Calculated properties

Task: estimate the r2SCAN result for an In atom (bonded to 6 O; to 5 O without the defect; 3.13 Å from the defect) at two interstitial H from a split H2 (charge 0; as one H on metal and a hydroxyl; the metals nearest to either H are In at 1.9 Å, In at 2.1 Å, In at 2.6 Å, In at 2.6 Å and In at 3.1 Å) in amorphous In2O3 (remark: such values missed their lab check, which had only other elements; a learned potential made the glass; includes a lasting rearrangement of the glass).
Answer: nuclear quadrupole interaction constant C_Q(¹¹⁵In) 254 MHz and electric field gradient asymmetry parameter 0.77

Task: estimate the LAK on r2SCAN geometries result for an In atom (bonded to 6 O at 2.14 to 2.21 Å) in amorphous phase of In-Ga-Zn-O with 2:3:1 cation stoichiometry (pristine structure from quench run 7) (remark: such values missed their lab check, which had only other elements; a learned potential made the glass).
Answer: nuclear quadrupole interaction constant C_Q(¹¹⁵In) 90 MHz

Task: estimate the LAK on r2SCAN geometries result for an In atom (bonded to 5 O; 2.83 Å from the defect) at interstitial H (charge -1; as a hydroxyl; nearest metals Zn at 2.4 Å, Zn at 2.5 Å, Zn at 2.6 Å, Zn at 2.7 Å and In at 2.8 Å) in amorphous phase of In-Ga-Zn-O with 1:1:2 cation stoichiometry (remark: such values missed their lab check, which had only other elements; a learned potential made the glass; it may ionize in a larger cell; metals trap two of the electrons, and in HSE06 such forms are almost never as stable as charge +1).
Answer: nuclear quadrupole interaction constant C_Q(¹¹⁵In) -178 MHz

Task: estimate the HSE06 on r2SCAN geometries result for an In atom (bonded to 5 O; 3.00 Å from the defect) at an O vacancy (charge 0; the missing O was bonded to 1 In and 2 Ga; nearest metals Ga at 1.1 Å, Ga at 1.7 Å, In at 2.6 Å, In at 3.0 Å and Zn at 3.3 Å) in amorphous phase of In-Ga-Zn-O with 2:1:1 cation stoichiometry (remark: such values missed their lab check, which had only other elements; a learned potential made the glass).
Answer: nuclear quadrupole interaction constant C_Q(¹¹⁵In) -198 MHz

Task: estimate the r2SCAN result for an In atom (bonded to 6 O; 2.47 Å from the defect) at an O vacancy with one H 6.8 Å away (charge +1; as H on metal; the missing O was bonded to 2 In, 1 Ga and 1 Zn; the metals nearest to the vacant site are Zn at 1.9 Å, In at 1.9 Å, Ga at 2.3 Å, In at 2.5 Å and In at 3.4 Å) in amorphous phase of In-Ga-Zn-O with 3:2:1 cation stoichiometry (remark: such values missed their lab check, which had only other elements; a learned potential made the glass; includes a lasting rearrangement of the glass).
Answer: nuclear quadrupole interaction constant C_Q(¹¹⁵In) 188 MHz and electric field gradient asymmetry parameter 0.78

Task: estimate the r2SCAN with semicore states result for an In atom (bonded to 6 O at 2.13 to 2.36 Å) in amorphous phase of In-Ga-Zn-O with 2:1:3 cation stoichiometry (pristine structure from quench run 3) (remark: such values missed their lab check, which had only other elements; a learned potential made the glass; the sign means little, as η is near 1).
Answer: nuclear quadrupole interaction constant C_Q(¹¹⁵In) -123 MHz

Q: What does r2SCAN give for an In atom (bonded to 5 O; 3.43 Å from the defect) at two interstitial H from a split H2 (charge 0; as one H on metal and a hydroxyl; the metals nearest to either H are In at 1.8 Å, Ga at 2.6 Å, In at 2.7 Å, In at 2.7 Å and In at 2.8 Å) in amorphous oxide of In and Ga in the atomic ratio 2:1 (remark: such values missed their lab check, which had only other elements; a learned potential made the glass)?
A: The nuclear quadrupole interaction constant C_Q(¹¹⁵In) is -305 MHz and the electric field gradient asymmetry parameter is 0.82.

Task: estimate the LAK on r2SCAN geometries result for an In atom (with a share of the trapped electrons; neighbours O at 2.10, 2.13, 2.16 and 2.24 Å; nearest metal In at 2.83 Å; 2.65 Å from the defect) at interstitial H (charge -1; as a hydroxyl; nearest metals Zn at 2.4 Å, In at 2.7 Å, In at 2.8 Å, In at 2.8 Å and Ga at 3.4 Å) in amorphous In-Ga-Zn oxide (In:Ga:Zn = 4:2:3) (remark: such values missed their lab check, which had only other elements; a learned potential made the glass; it may ionize in a larger cell; metals trap two of the electrons, and in HSE06 such forms are almost never as stable as charge +1; includes a lasting rearrangement of the glass).
Answer: nuclear quadrupole interaction constant C_Q(¹¹⁵In) 361 MHz and electric field gradient asymmetry parameter 0.11

Task: estimate the r2SCAN with semicore states result for an In atom (bonded to 6 O at 2.07 to 2.33 Å) in amorphous oxide of In and Zn in the atomic ratio 1:3 (pristine structure from quench run 5) (remark: such values missed their lab check, which had only other elements; a learned potential made the glass).
Answer: nuclear quadrupole interaction constant C_Q(¹¹⁵In) -170 MHz

Task: estimate the HSE06 on r2SCAN geometries result for an In atom (bonded to 6 O; 2.91 Å from the defect) at interstitial H (charge -1; as a hydroxyl; nearest metals Zn at 2.6 Å, In at 2.7 Å, Ga at 2.8 Å, In at 2.9 Å and In at 2.9 Å) in amorphous phase of In-Ga-Zn-O with 5:1:6 cation stoichiometry (remark: such values missed their lab check, which had only other elements; a learned potential made the glass; it may ionize in a larger cell; metals trap two of the electrons, and in HSE06 such forms are almost never as stable as charge +1).
Answer: nuclear quadrupole interaction constant C_Q(¹¹⁵In) 205 MHz

Task: estimate the HSE06 on r2SCAN geometries result for an In atom (bonded to 6 O; 3.97 Å from the defect) at an O vacancy (charge +2; the missing O was bonded to 2 Ga and 1 Zn; nearest metals Ga at 2.0 Å, Zn at 2.5 Å, Zn at 3.1 Å, Ga at 3.2 Å and Zn at 3.4 Å) in amorphous phase of In-Ga-Zn-O with 1:3:6 cation stoichiometry (remark: such values missed their lab check, which had only other elements; a learned potential made the glass; includes a lasting rearrangement of the glass).
Answer: nuclear quadrupole interaction constant C_Q(¹¹⁵In) 164 MHz

Task: estimate the r2SCAN with semicore states result for an In atom (bonded to 5 O at 2.03 to 2.33 Å) in amorphous phase of In-Ga-Zn-O with 5:1:3 cation stoichiometry (pristine structure from quench run 5) (remark: such values missed their lab check, which had only other elements; a learned potential made the glass).
Answer: nuclear quadrupole interaction constant C_Q(¹¹⁵In) 259 MHz

Task: estimate the r2SCAN result for an In atom (bonded to 5 O and 1 H; to 5 O without the defect; 1.98 Å from the defect) at two interstitial H from a split H2 (charge 0; as one H on metal and a hydroxyl; the metals nearest to either H are Zn at 1.8 Å, In at 2.0 Å, Zn at 2.5 Å, In at 2.6 Å and In at 2.6 Å) in amorphous oxide of In and Zn in the atomic ratio 2:1 (remark: such values missed their lab check, which had only other elements; a learned potential made the glass).
Answer: nuclear quadrupole interaction constant C_Q(¹¹⁵In) -134 MHz and electric field gradient asymmetry parameter 0.49

Q: What does HSE06 on r2SCAN geometries give for an In atom (bonded to 6 O; 3.26 Å from the defect) at interstitial H (charge -1; as a hydroxyl; nearest metals Zn at 2.4 Å, In at 2.6 Å, In at 2.7 Å, In at 3.0 Å and In at 3.3 Å) in amorphous phase of In-Ga-Zn-O with 4:1:1 cation stoichiometry (remark: such values missed their lab check, which had only other elements; a learned potential made the glass; metals trap two of the electrons, and in HSE06 such forms are almost never as stable as charge +1; includes a lasting rearrangement of the glass)?
A: The nuclear quadrupole interaction constant C_Q(¹¹⁵In) is -242 MHz.

Task: estimate the r2SCAN with semicore states result for an In atom (bonded to 6 O at 2.09 to 2.38 Å) (the lower in coupling of 2 such) in amorphous oxide of In and Ga in the atomic ratio 3:1 (pristine structure from quench run 8) (remark: such values missed their lab check, which had only other elements; a learned potential made the glass).
Answer: nuclear quadrupole interaction constant C_Q(¹¹⁵In) -228 MHz

Task: estimate the r2SCAN result for an In atom (bonded to 6 O; 3.77 Å from the defect) at an O vacancy (charge +2; the missing O was bonded to 1 In and 2 Ga; nearest metals Ga at 1.7 Å, Ga at 2.0 Å, In at 2.5 Å, Ga at 3.0 Å and Ga at 3.0 Å) in amorphous oxide of In and Ga in the atomic ratio 1:2 (remark: such values missed their lab check, which had only other elements; a learned potential made the glass).
Answer: nuclear quadrupole interaction constant C_Q(¹¹⁵In) -165 MHz and electric field gradient asymmetry parameter 0.83

Task: estimate the LAK on r2SCAN geometries result for an In atom (bonded to 6 O; to 5 O without the defect; 3.65 Å from the defect) at an O vacancy with one H 2.1 Å away (charge -1; as H on metal; the missing O was bonded to 3 Ga; the metals nearest to the vacant site are Ga at 1.7 Å, In at 1.7 Å, Ga at 2.7 Å, Ga at 3.3 Å and Ga at 3.4 Å) in amorphous oxide of In and Ga in the atomic ratio 1:1 (remark: such values missed their lab check, which had only other elements; a learned potential made the glass; metals trap two of the electrons, and in HSE06 such forms are almost never as stable as charge +1; includes a lasting rearrangement of the glass).
Answer: nuclear quadrupole interaction constant C_Q(¹¹⁵In) 154 MHz

Q: What does LAK on r2SCAN geometries give for an In atom (bonded to 5 O; 3.10 Å from the defect) at an O vacancy (charge +2; the missing O was bonded to 1 In, 1 Ga and 1 Zn; nearest metals Zn at 2.7 Å, Zn at 2.7 Å, Ga at 2.8 Å, In at 3.1 Å and Ga at 3.6 Å) in amorphous phase of In-Ga-Zn-O with 2:1:2 cation stoichiometry (remark: such values missed their lab check, which had only other elements; a learned potential made the glass; includes a lasting rearrangement of the glass)?
A: The nuclear quadrupole interaction constant C_Q(¹¹⁵In) is 248 MHz.

Q: What does r2SCAN give for an In atom (bonded to 5 O; to 6 O without the defect; 1.86 Å from the defect) at an O vacancy with one H 3.4 Å away (charge -1; as H on metal; the missing O was bonded to 3 In and 1 Zn; the metals nearest to the vacant site are Zn at 1.6 Å, In at 1.9 Å, In at 1.9 Å, In at 2.8 Å and In at 3.4 Å) in amorphous oxide of In and Zn in the atomic ratio 1:1 (remark: such values missed their lab check, which had only other elements; a learned potential made the glass; it may ionize in a larger cell; metals trap two of the electrons, and in HSE06 such forms are almost never as stable as charge +1)?
A: The nuclear quadrupole interaction constant C_Q(¹¹⁵In) is -162 MHz and the electric field gradient asymmetry parameter is 0.46.

Q: What does LAK on r2SCAN geometries give for an In atom (with a share of the trapped electrons; neighbours O at 2.10, 2.13, 2.17 and 2.18 Å; nearest metal In at 2.91 Å; 2.94 Å from the defect) at interstitial H (charge -1; as a hydroxyl; nearest metals Zn at 2.5 Å, Zn at 2.6 Å, Zn at 2.7 Å, Zn at 2.8 Å and Zn at 2.9 Å) in amorphous oxide of In and Zn in the atomic ratio 1:2 (remark: such values missed their lab check, which had only other elements; a learned potential made the glass; it may ionize in a larger cell; metals trap two of the electrons, and in HSE06 such forms are almost never as stable as charge +1; includes a lasting rearrangement of the glass; the sign means little, as η is near 1)?
A: The nuclear quadrupole interaction constant C_Q(¹¹⁵In) is 110 MHz and the electric field gradient asymmetry parameter is 0.96.

Q: What does r2SCAN with semicore states give for an In atom (bonded to 6 O at 2.07 to 2.42 Å) in amorphous oxide of In and Zn in the atomic ratio 5:1 (pristine structure from quench run 3) (remark: such values missed their lab check, which had only other elements; a learned potential made the glass)?
A: The nuclear quadrupole interaction constant C_Q(¹¹⁵In) is 156 MHz.

Q: What does r2SCAN give for an In atom (bonded to 5 O; 3.87 Å from the defect) at an O vacancy with one H 2.2 Å away (charge -1; as H on metal; the missing O was bonded to 2 In and 1 Ga; the metals nearest to the vacant site are In at 1.4 Å, In at 1.9 Å, Ga at 2.9 Å, Zn at 3.0 Å and Ga at 3.1 Å) in amorphous InGaZnO4 of low density (5.53 g/cm³) (remark: such values missed their lab check, which had only other elements; a learned potential made the glass; it may ionize in a larger cell; metals trap two of the electrons, and in HSE06 such forms are almost never as stable as charge +1)?
A: The nuclear quadrupole interaction constant C_Q(¹¹⁵In) is -249 MHz and the electric field gradient asymmetry parameter is 0.51.

Task: estimate the LAK on r2SCAN geometries result for an In atom (bonded to 6 O at 2.10 to 2.30 Å) in amorphous oxide of In and Zn in the atomic ratio 1:5 (pristine structure from quench run 3) (remark: such values missed their lab check, which had only other elements; a learned potential made the glass).
Answer: nuclear quadrupole interaction constant C_Q(¹¹⁵In) 121 MHz

Task: estimate the LAK on r2SCAN geometries result for an In atom (bonded to 5 O; to 6 O without the defect; 3.86 Å from the defect) at an O vacancy holding one H (charge -1; as H on metal; the missing O was bonded to 1 In and 2 Zn; nearest metals Zn at 1.6 Å, Zn at 1.8 Å, In at 1.8 Å, Zn at 2.8 Å and In at 2.9 Å) in amorphous In-Ga-Zn oxide (In:Ga:Zn = 1:1:4) (remark: such values missed their lab check, which had only other elements; a learned potential made the glass; metals trap two of the electrons, and in HSE06 such forms are almost never as stable as charge +1).
Answer: nuclear quadrupole interaction constant C_Q(¹¹⁵In) 166 MHz